Simulation summary

PBEsol run on MgMn2F6 [R-3], (0001) surface, 15.2 Å film finished: net magnetization = 1.11 Bohr magnetons per atom
r²SCAN+rVV10 run on Co3In2O8 [C2/m] finished: net magnetization = 0.08 Bohr magnetons per atom
r2SCAN run on Mn3Fe4 [C2/m] finished: net magnetization = 1.75 Bohr magnetons per atom
PBEsol run on CsCrSe2 [R3m] finished: net magnetization = 0.75 Bohr magnetons per atom
r2SCAN run on RhCo2Al3 (110) [P4/mmm], 6.1 Å thick film (remark: doubtful) finished: net magnetization = 0.21 Bohr magnetons per atom
r2SCAN run on Ti5MoMn6 [Immm], (001) surface, 6.2 Å film (remark: doubtful) finished: net magnetization = 0.76 Bohr magnetons per atom
LDA run on Mg2TiAu3 [P4/mmm], (101) surface, 9.1 Å film finished: net magnetization = 0.00 Bohr magnetons per atom
BLYP run on Co3Pt2Al (101) [P4/mmm], 10.4 Å thick film finished: net magnetization = 0.81 Bohr magnetons per atom
PBEsol run on Sc4FeCo3 (100) [I4/mmm], 4.3 Å thick film finished: net magnetization = 0.33 Bohr magnetons per atom
PBEsol run on Ru2CoCu (11-20) [P-6m2], 5.2 Å thick film finished: net magnetization = 0.47 Bohr magnetons per atom
r2SCAN run on RbMnSe2 [I-4m2], (100) surface, 7.9 Å film finished: net magnetization = 1.00 Bohr magnetons per atom
AM05 run on CsFe2Sb2 [I4/mmm] (remark: doubtful: the cells may differ in a second way, such as a distortion that only some of them made, so their differences needn't come from the stated change) finished: net magnetization = 0.74 Bohr magnetons per atom
optPBE-vdW run on Gd2CuO4 (gadolinium cuprate) [I4/mmm] finished: net magnetization = 2.00 Bohr magnetons per atom
PBEsol run on Ti2Co3Ga (10-10) [P-3m1], 3.5 Å thick film finished: net magnetization = 0.00 Bohr magnetons per atom
PBEsol run on Co8Cu (001) [I4/mmm], 5.2 Å thick film finished: net magnetization = 1.58 Bohr magnetons per atom
PBEsol run on FeCo2Se4 (001) [C2/m], 5.3 Å thick film finished: net magnetization = 0.56 Bohr magnetons per atom
mTASK run on Li3SbNi2O6 (010) [C2/m], 13.4 Å thick film finished: net magnetization = 0.33 Bohr magnetons per atom
mBEEF run on Fe2IrAl3 (110) [P4/mmm], 6.2 Å thick film finished: net magnetization = 0.63 Bohr magnetons per atom
LDA run on Ru3Ir2Co (10-10) [P-3m1], 6.9 Å thick film finished: net magnetization = 0.22 Bohr magnetons per atom
PBEsol run on SmNbO4 [C2/c], (010) surface, 5.5 Å film finished: net magnetization = 0.83 Bohr magnetons per atom
PBEsol run on MnFeAl2, (110) slab, thickness ≈ 8 Å, Ti substituted for the outermost Al finished: net magnetization = 0.58 Bohr magnetons per atom
PBEsol+SOC run on Sc2Co3Si (10-10) [P63/mmc], 4.3 Å thick film finished: net magnetization = 0.26 Bohr magnetons per atom
optPBE-vdW run on Y2MnAsO8 [I-4m2], (100) surface, 3.5 Å film finished: net magnetization = 0.17 Bohr magnetons per atom
SOGGA run on Ti4Fe2As3 (010) [Amm2], 22.1 Å thick film (remark: doubtful) finished: net magnetization = 0.34 Bohr magnetons per atom
PBEsol run on MgGdAg (10-10) [P-62m], 13.2 Å thick film (remark: not the ground state) finished: net magnetization = 2.50 Bohr magnetons per atom
HISS run on FeIrPt6 (100) [I4/mmm], 3.9 Å thick film finished: net magnetization = 0.72 Bohr magnetons per atom
PBEsol run on Fe3Al2Si (10-10) [P63/mmc], 4.1 Å thick film finished: net magnetization = 1.01 Bohr magnetons per atom
r2SCAN run on ScNi5 [Cmmm] finished: net magnetization = 0.29 Bohr magnetons per atom
HSE06 run on orthorhombic YFeO3 [Pnma], (100) surface, 5.5 Å film (remark: doubtful: the run may have ended in a false, metastable or unconverged electronic or spin state) finished: net magnetization = 0.60 Bohr magnetons per atom
r2SCAN run on TiAu2Al (110) [P4/mmm], 6.5 Å thick film finished: net magnetization = 0.32 Bohr magnetons per atom
LDA run on Co3Ni [Pmmn] finished: net magnetization = 1.34 Bohr magnetons per atom
N12 run on Fe5Si (010) [Cmmm], 17.7 Å thick film finished: net magnetization = 1.47 Bohr magnetons per atom